Calculated properties

compound; case; method; remark; result
amorphous InZnO_x (In/Zn = 5/1); O atom (bonded to 2 In and 1 Zn at 1.92 to 2.09 Å), defect-free, quenched sample 6; r2SCAN with semicore states; "such values missed their lab check; a learned potential made the glass"; ¹⁷O quadrupole coupling constant (C_Q) 4.67 MHz
a-In–Ga–Zn–O with cation ratio In:Ga:Zn = 3:2:1; "O atom (bonded to 3 In and 1 Zn; to 3 In without the defect; 3.82 Å from the defect) at interstitial H (charge +1; as a hydroxyl; nearest metals Zn at 2.4 Å, In at 2.6 Å, Zn at 2.8 Å, Ga at 3.2 Å and Ga at 3.4 Å)"; r²SCAN; "such values missed their lab check; a learned potential made the glass"; "¹⁷O quadrupole coupling constant (C_Q) -3.46 MHz; electric-field-gradient (EFG) asymmetry η 0.11"
a-In–Ga–Zn–O with cation ratio In:Ga:Zn = 1:3:6; "O atom (bonded to 2 Ga and 1 Zn; 2.55 Å from the defect) at an O vacancy (charge 0; the missing O was bonded to 1 Ga and 2 Zn; nearest metals Zn at 1.3 Å, Ga at 1.6 Å, Ga at 2.8 Å, Zn at 2.9 Å and Zn at 3.4 Å)"; LAK on r2SCAN geometries; "such values missed their lab check; a learned potential made the glass"; ¹⁷O quadrupole coupling constant (C_Q) 4.49 MHz
amorphous InGaO_x (In/Ga = 3/1); "O atom (bonded to 3 In and 1 Ga; 2.64 Å from the defect) at two interstitial H from a split H2 (charge 0; as one H on metal and a hydroxyl; the metals nearest to either H are In at 1.9 Å, In at 2.4 Å, Ga at 2.4 Å, In at 2.5 Å and In at 2.9 Å)"; LAK on r2SCAN geometries; "such values missed their lab check; a learned potential made the glass"; ¹⁷O quadrupole coupling constant (C_Q) -2.58 MHz
amorphous InZnO_x (In/Zn = 2/1); O atom (bonded to 4 In at 2.14 to 2.28 Å), defect-free, quenched sample 6; LAK on r2SCAN geometries; "such values missed their lab check; a learned potential made the glass"; ¹⁷O quadrupole coupling constant (C_Q) -2.57 MHz
a-In–Ga–Zn–O with cation ratio In:Ga:Zn = 1:1:2; O atom (bonded to 1 In, 2 Ga and 1 Zn at 1.84 to 2.32 Å), defect-free, quenched sample 8; LAK on r2SCAN geometries; "such values missed their lab check; a learned potential made the glass"; ¹⁷O quadrupole coupling constant (C_Q) 2.45 MHz
a-In–Ga–Zn–O with cation ratio In:Ga:Zn = 1:2:1; "O atom (bonded to 2 Ga and 2 Zn; 2.72 Å from the defect) at interstitial H (charge +1; as a hydroxyl; nearest metals Zn at 2.4 Å, Ga at 2.5 Å, In at 2.7 Å, Zn at 2.8 Å and Zn at 2.9 Å)"; LAK on r2SCAN geometries; "such values missed their lab check; a learned potential made the glass"; ¹⁷O quadrupole coupling constant (C_Q) 2.22 MHz
amorphous InZnO_x (In/Zn = 1/2); "O atom (bonded to 4 Zn; 3.76 Å from the defect) at an O vacancy holding two H (charge 0; as two H on metals; the missing O was bonded to 1 In and 3 Zn; nearest metals Zn at 1.8 Å, In at 1.8 Å, Zn at 2.2 Å, Zn at 2.7 Å and In at 3.2 Å)"; HSE06 on r2SCAN geometries; "such values missed their lab check; a learned potential made the glass"; ¹⁷O quadrupole coupling constant (C_Q) 1.74 MHz
amorphous In-Ga-Zn oxide (In:Ga:Zn = 4:1:1); "O atom (bonded to 2 In and 2 Ga; 2.88 Å from the defect) at an O vacancy (charge +2; the missing O was bonded to 2 In and 1 Ga; nearest metals In at 2.5 Å, Ga at 2.6 Å, In at 2.6 Å, In at 3.2 Å and In at 3.5 Å)"; LAK on r2SCAN geometries; "such values missed their lab check; a learned potential made the glass"; ¹⁷O quadrupole coupling constant (C_Q) -2.28 MHz
amorphous InGaO_x (In/Ga = 1/5); "O atom (bonded to 3 Ga; 2.43 Å from the defect) at an O vacancy with one H 3.2 Å away (charge -1; as H on metal; the missing O was bonded to 3 Ga; the metals nearest to the vacant site are Ga at 1.6 Å, In at 1.8 Å, Ga at 2.1 Å, Ga at 3.1 Å and Ga at 3.4 Å)"; LAK on r2SCAN geometries; "such values missed their lab check; a learned potential made the glass; metals trap two of the electrons, and in HSE06 such forms are almost never as stable as charge +1"; ¹⁷O quadrupole coupling constant (C_Q) 6.05 MHz
amorphous In-Ga-Zn oxide (In:Ga:Zn = 2:1:3); "O atom (bonded to 2 Ga and 1 Zn; 3.17 Å from the defect) at an O vacancy (charge +2; the missing O was bonded to 2 Ga and 1 Zn; nearest metals Ga at 1.4 Å, Zn at 2.2 Å, Ga at 2.5 Å, Zn at 2.7 Å and Zn at 2.8 Å)"; r²SCAN; "such values missed their lab check; a learned potential made the glass; includes a lasting rearrangement of the glass"; "¹⁷O quadrupole coupling constant (C_Q) -3.18 MHz; electric-field-gradient (EFG) asymmetry η 0.88"
amorphous Ga-Zn oxide (Ga:Zn = 2:1); O atom (bonded to 2 Ga and 1 Zn at 1.82 to 1.90 Å), defect-free, quenched sample 8; LAK on r2SCAN geometries; "such values missed their lab check; a learned potential made the glass"; ¹⁷O quadrupole coupling constant (C_Q) 5.13 MHz
amorphous Ga₂O₃ (a-Ga₂O₃); "O atom (bonded to 3 Ga; 2.84 Å from the defect) at an O vacancy holding one H (charge -1; as H on metal; the missing O was bonded to 3 Ga; nearest metals Ga at 1.5 Å, Ga at 1.7 Å, Ga at 2.0 Å, Ga at 3.1 Å and Ga at 3.3 Å)"; HSE06 on r2SCAN geometries; "such values missed their lab check; a learned potential made the glass; metals trap two of the electrons"; ¹⁷O quadrupole coupling constant (C_Q) 5.24 MHz
a-In–Ga–Zn–O with cation ratio In:Ga:Zn = 2:3:1; O atom (bonded to 1 In, 1 Ga and 1 Zn at 1.82 to 2.13 Å), defect-free, quenched sample 5; LAK on r2SCAN geometries; "such values missed their lab check; a learned potential made the glass"; ¹⁷O quadrupole coupling constant (C_Q) -3.93 MHz
amorphous InGaO_x (In/Ga = 1/1); "O atom (bonded to 1 In and 2 Ga; 2.91 Å from the defect) at an O vacancy holding two H (charge +2; as one H on metal and a hydroxyl; the missing O was bonded to 3 Ga; nearest metals Ga at 1.9 Å, Ga at 2.0 Å, Ga at 2.4 Å, In at 3.3 Å and Ga at 3.3 Å)"; r²SCAN; "such values missed their lab check; a learned potential made the glass"; "¹⁷O quadrupole coupling constant (C_Q) 5.88 MHz; electric-field-gradient (EFG) asymmetry η 0.77"
amorphous GaZnO_x (Ga/Zn = 1/1); "O atom (bonded to 2 Ga and 2 Zn; 3.82 Å from the defect) at interstitial H (charge -1; as a hydroxyl; nearest metals Zn at 2.2 Å, Zn at 2.5 Å, Ga at 2.7 Å, Ga at 2.8 Å and Ga at 3.0 Å)"; HSE06 on r2SCAN geometries; "such values missed their lab check; a learned potential made the glass; metals trap two of the electrons"; ¹⁷O quadrupole coupling constant (C_Q) 3.55 MHz
a-In–Ga–Zn–O with cation ratio In:Ga:Zn = 10:1:1; "O atom (bonded to 4 In; 2.47 Å from the defect) at interstitial H (charge +1; as a hydroxyl; nearest metals In at 2.5 Å, In at 2.6 Å, In at 2.6 Å, In at 2.8 Å and In at 3.1 Å)"; r²SCAN; "such values missed their lab check; a learned potential made the glass; includes a lasting rearrangement of the glass"; "¹⁷O quadrupole coupling constant (C_Q) 3.44 MHz; electric-field-gradient (EFG) asymmetry η 0.80"
a-In–Ga–Zn–O with cation ratio In:Ga:Zn = 2:1:1; O atom (bonded to 3 In at 2.07 to 2.17 Å), defect-free, quenched sample 8; LAK on r2SCAN geometries; "such values missed their lab check; a learned potential made the glass"; ¹⁷O quadrupole coupling constant (C_Q) 5.03 MHz
amorphous Ga-Zn oxide (Ga:Zn = 1:2); "O atom (bonded to 4 Zn; 3.72 Å from the defect) at an O vacancy with one H 3.9 Å away (charge -1; as H on metal; the missing O was bonded to 1 Ga and 3 Zn; the metals nearest to the vacant site are Zn at 1.5 Å, Zn at 1.6 Å, Zn at 1.8 Å, Zn at 2.0 Å and Zn at 3.3 Å)"; LAK on r2SCAN geometries; "such values missed their lab check; a learned potential made the glass; metals trap two of the electrons, and in HSE06 such forms are almost never as stable as charge +1"; ¹⁷O quadrupole coupling constant (C_Q) -2.32 MHz
amorphous InZnO_x (In/Zn = 1/5); "O atom (bonded to 4 Zn; 3.02 Å from the defect) at an O vacancy (charge 0; the missing O was bonded to 4 Zn; nearest metals Zn at 1.6 Å, Zn at 1.7 Å, Zn at 1.8 Å, Zn at 2.5 Å and In at 3.0 Å)"; r²SCAN; "such values missed their lab check; a learned potential made the glass; it may ionize in a larger cell"; "¹⁷O quadrupole coupling constant (C_Q) 1.64 MHz; electric-field-gradient (EFG) asymmetry η 0.14"
amorphous InZnO_x (In/Zn = 1/1); "O atom (neighbours Zn at 1.87 Å (which has 3 O), Zn at 1.94 Å (4 O), Zn at 2.03 Å (4 O), Zn at 2.14 Å (4 O); 2.28 Å from the defect) at an O vacancy (charge +2; the missing O was bonded to 1 In and 2 Zn; nearest metals Zn at 2.1 Å, Zn at 2.1 Å, In at 2.5 Å, In at 3.4 Å and Zn at 3.5 Å)"; LAK on r2SCAN geometries; "such values missed their lab check; a learned potential made the glass"; "¹⁷O quadrupole coupling constant (C_Q) 4.05 MHz; electric-field-gradient (EFG) asymmetry η 0.73"
a-In–Ga–Zn–O with cation ratio In:Ga:Zn = 1:1:4; "O atom (bonded to 1 Ga and 3 Zn; 2.72 Å from the defect) at an O vacancy with one H 3.8 Å away (charge -1; as H on metal; the missing O was bonded to 1 In, 1 Ga and 2 Zn; the metals nearest to the vacant site are Zn at 1.6 Å, In at 1.6 Å, Zn at 2.1 Å, Zn at 2.4 Å and Ga at 2.9 Å)"; r²SCAN; "such values missed their lab check; a learned potential made the glass; it may ionize in a larger cell; metals trap two of the electrons, and in HSE06 such forms are almost never as stable as charge +1"; "¹⁷O quadrupole coupling constant (C_Q) -2.61 MHz; electric-field-gradient (EFG) asymmetry η 0.63"
a-In–Ga–Zn–O with cation ratio In:Ga:Zn = 5:1:6; "O atom (bonded to 1 In, 1 Ga and 1 Zn; 2.90 Å from the defect) at an O vacancy holding one H (charge -1; as H on metal; the missing O was bonded to 2 In and 1 Ga; nearest metals Ga at 1.6 Å, In at 1.7 Å, In at 2.4 Å, Zn at 3.3 Å and Zn at 3.7 Å)"; LAK on r2SCAN geometries; "such values missed their lab check; a learned potential made the glass; it may ionize in a larger cell; metals trap two of the electrons, and in HSE06 such forms are almost never as stable as charge +1"; ¹⁷O quadrupole coupling constant (C_Q) 4.27 MHz
amorphous InGaO_x (In/Ga = 1/2); "O atom (bonded to 1 In and 2 Ga; 2.46 Å from the defect) at an O vacancy holding one H (charge +1; as H on metal; the missing O was bonded to 3 Ga; nearest metals Ga at 1.6 Å, Ga at 2.8 Å, Ga at 2.9 Å, In at 3.1 Å and Ga at 3.5 Å)"; HSE06 on r2SCAN geometries; "such values missed their lab check; a learned potential made the glass"; ¹⁷O quadrupole coupling constant (C_Q) -6.23 MHz
a-In–Ga–Zn–O with cation ratio In:Ga:Zn = 3:1:2; "O atom (bonded to 2 In and 1 Ga; 3.59 Å from the defect) at an O vacancy (charge +2; the missing O was bonded to 2 In, 1 Ga and 1 Zn; nearest metals In at 1.9 Å, Ga at 2.0 Å, In at 2.6 Å, In at 2.9 Å and Zn at 3.2 Å)"; r²SCAN; "such values missed their lab check; a learned potential made the glass; includes a lasting rearrangement of the glass; the sign means little, as η is near 1"; "¹⁷O quadrupole coupling constant (C_Q) -4.92 MHz; electric-field-gradient (EFG) asymmetry η 0.93"
amorphous InGaO_x (In/Ga = 2/1); O atom (bonded to 2 In and 1 Ga at 1.85 to 2.16 Å), defect-free, quenched sample 3; r2SCAN with semicore states; "such values missed their lab check; a learned potential made the glass"; ¹⁷O quadrupole coupling constant (C_Q) 5.07 MHz
amorphous InZnO_x (In/Zn = 1/3); O atom (bonded to 1 In and 4 Zn at 1.96 to 2.52 Å), defect-free, quenched sample 5; r2SCAN with semicore states; "such values missed their lab check; a learned potential made the glass"; ¹⁷O quadrupole coupling constant (C_Q) -0.87 MHz